First-principles data

MnCl2(10-14) surface, top Mn atom (originally bonded to 5 Cl) carrying 2 CF3COO (the surface has 2 Cl fewer), 1.58 nm² cell; r²SCAN+rVV10; Bader charge of the Mn atom 1.49 e; total Bader charge of the ligands -1.64 e; outward displacement of the Mn atom 0.49 Å; d_min(Mn–surface) 2.41 Å; CN of Mn to the surface (remaining bonds, excluding ligands) 3
cubic Zn4SeS3 in No. 215, manganese replacing zinc, an ordered alloy; r2SCAN; Bader charge of the Mn atom in charge state +1 1.26 e; Bader charge of the Mn atom in charge state 0 1.20 e
GaAl3P4 in P-43m, Mn on Ga's site, an ordered alloy; r2SCAN; Bader charge of the Mn atom in charge state +1 0.99 e; Bader charge of the Mn atom in charge state 0 1.02 e; Bader charge of the Mn atom in charge state -1 1.01 e